Computed values

ordered Hf$_{0.25}$Zr$_{0.75}$SiO [I4mm] | PBEsol | volume: 12.9 Å³ per atom
PdCoB$_2$ [Pmn2$_1$], on the lattice of FeCoB2 | PBE | density of states within about 0.2 eV of the Fermi level: 0.554 states/eV per atom
ordered Rb$_{0.5}$K$_{0.5}$Cl [P4/mmm] | PBE | volume: 30.1 Å³ per atom
hexagonal CrFeP$_2$Pt$_2$ [P$\bar{6}$2m] | PBE | net moment: 0.79 μB per atom